BEEF-vdW run on Ti₂Ru₄Ni₂Al₃Si (space group I4mm) (remark: doubtful: it includes the strain energy of another functional's geometry) finished: mixing energy relative to TiRu₂NiAl₂ and TiRu₂NiSi₂ in the P4mm structure = -19.00 meV atom⁻¹